Simulation summary

Q: What does SCAN give for V2CoNi3Sn2 (Pn-3m) (remark: doubtful: it includes the strain energy of another functional's geometry)?
A: The mixing enthalpy with respect to Fm-3m VCo2Sn and Fm-3m VNi2Sn is 5.552 meV atom⁻¹.